DFT results

r2SCAN+rVV10 predicts that a shorted capacitor of wurtzite Al0.67Sc0.33N (0001) between Ti-ended TiN(111) electrodes (8 cation planes thick, ordered alloy with zigzag chains of the rarer cation, rock-salt TiN strained to fit the film, abrupt single-domain model, polarized from bottom to top, with one added N atom in the layer of cation plane 7 from the bottom, one per 55 Å², neutral cell, planes counted from the interface that the polarization points away from) (remark: not checked against measurements; the electrode is strained by up to 5.6%; the defect may be spread over several sites) has an out-of-plane polar offset Δz(cation–anion) at cation plane 7 of 0.48 Å and an out-of-plane polar offset Δz(cation–anion) at cation plane 8 of 0.33 Å.

r2SCAN+rVV10 predicts that a shorted capacitor of wurtzite AlN (0001) between Pt(111) electrodes (8 cation planes thick, fcc Pt strained to fit the film, abrupt single-domain model, with 2/3 N added for each outermost cation at its top interface, polarized away from the top interface, planes counted from the interface that the polarization points away from) (remark: not checked against measurements; an electrode reconstructed) has an out-of-plane polar offset Δz(cation–anion) at cation plane 7 of 0.58 Å and an out-of-plane polar offset Δz(cation–anion) at cation plane 8 of 0.63 Å.